Formula	Symmetry	Case	Functional	Result
CuGeZn	F-43m	-	DFT-r2SCAN	formation energy 0.0 eV per atom
Ca2GaIn3Te8	Pm	+3.6% equibiaxial strain in (010), other strain components zero	DFT-r2SCAN	lowest optical phonon at the zone centre (negative if imaginary) 23.00 cm⁻¹